First-principles data

At the PBEsol at r2SCAN's lattice level, substitutional F on the O site adjacent to a H interstitial defect in C-type yttria (defect charge 0, C1 point symmetry) shows a bond length H-Y (the shortest at the defect, 80-site cell, one k-point) of 2.185 Å and a mean distance from F to 2 Y neighbours (for the defect's F, 80-site cell, one k-point) of 2.370 Å.